Computed values

At the r2SCAN+rVV10 level, CdXe3 (#194) shows a magnetization M of 0.00 μB/atom.
At the r2SCAN+rVV10 level, ZnNa2H4 (#139) shows a magnetization M of 0.00 μB/atom.
According to r2SCAN+D4, Hg2SeBr2 (#119) has a magnetization M of 0.00 μB/atom.
At the r2SCAN+D4 level, GeNF (#29) shows a magnetization M of 0.00 μB/atom.
At the HSE06 level, ScCu3Se3 (#148) shows a magnetization M of 0.00 μB/atom.
At the r2SCAN+rVV10 level, Ca2AsI (#166) shows a magnetization M of 0.00 μB/atom.
At the r2SCAN level, WSc2O6 (#150) shows a magnetization M of 0.00 μB/atom.
According to r2SCAN, LiPt2Be (P-6m2) has a magnetization M of 0.00 μB/atom.
According to r2SCAN+U, CoLiO2 (#160) has a magnetization M of 0.00 μB/atom.
At the r2SCAN level, α-ReCsO4 (#141) shows a magnetization M of 0.00 μB/atom.
At the r2SCAN level, Al3Mo2B10 (#166) shows a magnetization M of 0.00 μB/atom.
At the r2SCAN+rVV10 level, Cd3CuCsS4 (#156) shows a magnetization M of 0.00 μB/atom.
At the r2SCAN level, ThPdAl (P-62m) shows a magnetization M of 0.00 μB/atom.
According to r2SCAN, BiKO2 (#8) has a magnetization M of 0.00 μB/atom.
According to r2SCAN, Re3Zr3Si2P (#189) has a magnetization M of 0.00 μB/atom.
According to r2SCAN, GaZnYbH (#129) has a magnetization M of 0.00 μB/atom.